First-principles data

1. the aqueous cleavage of the Ge-Si bond of Ge(SiH3)(OH)2-SiH3 (a cluster model of SiGe) by two HF, 3 further explicit waters, etchant at 1 mol/L, its parts already together, direct path with no adduct: r2SCAN-D4/SMD//B3LYP-D4 (remark: this method missed its lab check) relative Gibbs energy of the pre-reactive complex (25 °C, separated reactants as zero) 11.1 kJ/mol, free energy of TS1 (forming Ge-F, breaking Ge-Si) relative to isolated reactants at 25 °C 142.7 kJ/mol, relative free energy of the post-cleavage intermediate carrying a new group on its center (25 °C, sum of isolated reactants set to zero) 137.6 kJ/mol, G_rel of the product complex (25 °C, reference: infinitely separated reactants) -11.2 kJ/mol
2. aqueous cleavage of the Si-O bond of Si(OH)3-OPO(OH)2 (a cluster model of phosphosilicate glass) by HF with H3O⁺, 1 M pre-complexed etchant, +3 explicit H2O, associative route: PBE0-D3(BJ)/SMD//B3LYP-D4 (remark: this method missed its lab check) relative Gibbs energy of the pre-reactive complex (25 °C, separated reactants as zero) -3.9 kJ/mol, free energy of TS1 with respect to the isolated reactants at 25 °C (Si–F formation with 2 H transfers) 29.6 kJ/mol, relative free energy ΔG of the adduct IM1 at 25 °C (separated reactants taken as zero) -16.9 kJ/mol, Gibbs free energy of the second transition state (H transfer) relative to the separated reactants at 25 °C -7.5 kJ/mol, Gibbs energy ΔG of the 2nd intermediate (addition complex) relative to the infinitely separated reactants at 25 °C -13.0 kJ/mol, free energy of the third transition state (Si-O bond breaking) with respect to the isolated reactants at 25 °C -0.8 kJ/mol
3. aqueous cleavage of the Si-O bond of Si(CH2CH2CF3)(OH)2-OSiH3 (a cluster model of a low-k film or a silane's monolayer) by F⁻, with 3 extra explicit water molecules and 1 M etchant, via an associative route: PBE0-D3(BJ)/SMD//B3LYP-D4 (remark: this method missed its lab check) relative Gibbs energy of the pre-reactive complex (25 °C, separated reactants as zero) 15.9 kJ/mol, G_rel of the 1st TS (forming Si–F bond, 25 °C, zero at separated reactants) 53.9 kJ/mol, Gibbs energy of the addition intermediate at 25 °C measured from the isolated reactants 47.3 kJ/mol, relative free energy of TS2 at 25 °C (Si-O cleavage, separated reactants taken as zero) 68.7 kJ/mol, G_rel of the product complex (25 °C, reference: infinitely separated reactants) 33.4 kJ/mol
4. Si-O hydrolysis step in acidic wet etching of SiO₂ (modeled by the Si(OH)₂F-OSiH₃ cluster) with aqueous H₃O⁺, 1 further explicit water, etchant at 1 mol/L, associative path: ωB97M-V/SMD//B3LYP-D4 (remark: this method missed its lab check; with so few waters the separated reactants lie too high, so the etchant seems too reactive) relative Gibbs energy of the pre-reactive complex (25 °C, separated reactants as zero) 27.3 kJ/mol, Gibbs energy of the addition intermediate at 25 °C measured from the isolated reactants 76.1 kJ/mol, G_rel of the product complex (25 °C, reference: infinitely separated reactants) 51.6 kJ/mol
5. aqueous cleavage of the Si-O bond of Si(OH)3-OSO2OH (a cluster model of SiO2 in sulfuric acid) by OH⁻, with 3 extra explicit water molecules and 1 M etchant, via an associative route: ωB97M-V/C-PCM//B3LYP-D4 (remark: this method missed its lab check) relative Gibbs energy of the pre-reactive complex (25 °C, separated reactants as zero) -142.6 kJ/mol, G_rel of the 1st TS (forming Si–O bond, 25 °C, zero at separated reactants) -104.2 kJ/mol, Gibbs energy of the addition intermediate at 25 °C measured from the isolated reactants -110.8 kJ/mol, G(TS2) − ΣG(isolated reactants) for Si–O bond breaking with 2 H transfers at 25 °C -93.4 kJ/mol, G_rel of the product complex (25 °C, reference: infinitely separated reactants) -148.8 kJ/mol
6. F⁻-mediated aqueous Si–N bond hydrolysis in the Si(NH₂)₃-NHSiH₃ cluster model of SiN_x, with 3 extra explicit water molecules and 1 M etchant, via an associative route: PBE0-D3(BJ)/SMD//B3LYP-D4 (remark: this method missed its lab check) relative Gibbs energy of the pre-reactive complex (25 °C, separated reactants as zero) 17.7 kJ/mol, free energy of TS1 with respect to the isolated reactants at 25 °C (Si–O formation with 2 H transfers) 76.9 kJ/mol, relative free energy ΔG of the adduct IM1 at 25 °C (separated reactants taken as zero) 18.7 kJ/mol, Gibbs free energy of the second transition state (H transfer) relative to the separated reactants at 25 °C 51.0 kJ/mol, Gibbs energy ΔG of the 2nd intermediate (addition complex) relative to the infinitely separated reactants at 25 °C 52.4 kJ/mol, ΔG(separated reactants → adduct IM3) at 25 °C 45.7 kJ/mol
7. aqueous cleavage of the Si-Si bond of SiH2(OH)-SiH2BH3⁻ (a cluster model of boron-doped silicon) by HF2⁻, with 3 extra explicit water molecules and 1 M etchant, via an associative route: LC-ωPBE-D3(BJ)/SMD//B3LYP-D4 (remark: this method missed its lab check; continuum solvation is poor at so high a charge) relative Gibbs energy of the pre-reactive complex (25 °C, separated reactants as zero) 26.3 kJ/mol, Gibbs energy of the addition intermediate at 25 °C measured from the isolated reactants 57.1 kJ/mol, ΔG(25 °C) for separated reactants → TS2 (2 H transfers accompanying Si–Si cleavage) 145.3 kJ/mol, G_rel of the product complex (25 °C, reference: infinitely separated reactants) -84.2 kJ/mol
8. aqueous cleavage of the Si-O bond of Si(OH)3-OAs(OH)2 (a cluster model of arsenic-doped oxide) by acid hydrolysis with H3O⁺, with 3 extra explicit water molecules and 1 M etchant, via an associative route: LC-ωPBE-D3(BJ)/SMD//B3LYP-D4 (remark: this method missed its lab check; probably too high, as the hydronium must stay beside the bond) relative Gibbs energy of the pre-reactive complex (25 °C, separated reactants as zero) 30.0 kJ/mol, Gibbs energy of activation for TS1 measured from the separated reactants (Si-O formation and H transfer, 25 °C) 79.0 kJ/mol, Gibbs energy of the addition intermediate at 25 °C measured from the isolated reactants 78.1 kJ/mol, relative Gibbs energy of TS2 (Si-O cleavage and H transfer, 25 °C, separated reactants = 0) 78.2 kJ/mol, G_rel of the product complex (25 °C, reference: infinitely separated reactants) 34.8 kJ/mol
9. aqueous-phase attack of the OH⁻ ion that cleaves the Si–N bond of SiH(OH)₂-NHSiH₃ (a cluster representing silicon nitride), with 3 extra explicit water molecules and 1 M etchant, via an associative route: LC-ωPBE-D3(BJ)/SMD//B3LYP-D4 (remark: this method missed its lab check) relative Gibbs energy of the pre-reactive complex (25 °C, separated reactants as zero) 0.0 kJ/mol, free energy of TS1 with respect to the isolated reactants at 25 °C (Si–O formation with 2 H transfers) 45.6 kJ/mol, relative free energy ΔG of the adduct IM1 at 25 °C (separated reactants taken as zero) 20.6 kJ/mol, Gibbs free energy of the second transition state (H transfer) relative to the separated reactants at 25 °C 45.4 kJ/mol, Gibbs energy ΔG of the 2nd intermediate (addition complex) relative to the infinitely separated reactants at 25 °C 39.0 kJ/mol, G_rel of the product complex (25 °C, reference: infinitely separated reactants) -32.5 kJ/mol
10. Si-N bond breaking by H2O (H₂SO₄-assisted, aqueous, Si3N4 cluster model Si(NHSiH₃)₂(OH)-NHSiH₃), 1 M pre-complexed etchant, +3 explicit H2O, associative route: ωB97M-V/C-PCM//B3LYP-D4 (remark: this method missed its lab check) relative Gibbs energy of the pre-reactive complex (25 °C, separated reactants as zero) 20.3 kJ/mol, G_rel of the 1st TS (forming Si–O bond, 25 °C, zero at separated reactants) 24.9 kJ/mol, relative free energy ΔG of the adduct IM1 at 25 °C (separated reactants taken as zero) 22.0 kJ/mol, Gibbs free energy of the second transition state (H transfer) relative to the separated reactants at 25 °C 26.6 kJ/mol, Gibbs energy ΔG of the 2nd intermediate (addition complex) relative to the infinitely separated reactants at 25 °C 24.5 kJ/mol, TS3 Gibbs energy vs. free reactants (2 H transfers, 25 °C) 33.5 kJ/mol
11. aqueous cleavage of the Si-O bond of Si(OSi(OH)3)(OH)2-OSi(OH)3 (a cluster model of SiO2) by water, associative mechanism, in pure water, 3 extra water molecules treated explicitly: ωB97M-V/C-PCM//B3LYP-D4 (remark: this method missed its lab check) relative Gibbs energy of the pre-reactive complex (25 °C, separated reactants as zero) -4.6 kJ/mol, relative free energy ΔG of the adduct IM1 at 25 °C (separated reactants taken as zero) 82.8 kJ/mol, Gibbs energy ΔG of the 2nd intermediate (addition complex) relative to the infinitely separated reactants at 25 °C 68.1 kJ/mol, G_rel of the product complex (25 °C, reference: infinitely separated reactants) 16.9 kJ/mol
12. OH⁻ pathway for Si–O cleavage of the SiO_xN_y model cluster Si(NHSiH₃)₂(OH)-OSiH₃ in water, with 3 extra explicit water molecules and 1 M etchant, via an associative route: r2SCAN-D4/SMD//B3LYP-D4 (remark: this method missed its lab check) relative Gibbs energy of the pre-reactive complex (25 °C, separated reactants as zero) -4.5 kJ/mol, G_rel of the 1st TS (forming Si–O bond, 25 °C, zero at separated reactants) 34.2 kJ/mol, Gibbs energy of the addition intermediate at 25 °C measured from the isolated reactants 3.4 kJ/mol, relative free energy of TS2 at 25 °C (Si-O cleavage, separated reactants taken as zero) 33.2 kJ/mol, G_rel of the product complex (25 °C, reference: infinitely separated reactants) -13.7 kJ/mol